Crystal, System, Functional, r_Ir–N (bond cleaved in the reaction) [Å], Mayer bond order for the iridium–nitrogen bond that undergoes cleavage in the reaction, r_Al–H (bond cleaved in the reaction) [Å], Mayer bond order for the aluminum–hydrogen bond that undergoes cleavage in the reaction, Ir–H distance (bond formed in the reaction) [Å], Mayer bond order of the new Ir–H bond made by the reaction
the transition state of the gas-phase ligand exchange Ir(Me-amd)(CO)2 + AlH3 → IrH(CO)2 + AlH2(Me-amd), "singlet path, step 1 of 2; Me-amd: N,N'-dimethylacetamidinate", ωB97X-D3(BJ), 2.15, 0.81, 1.70, 0.69, 1.90, 0.22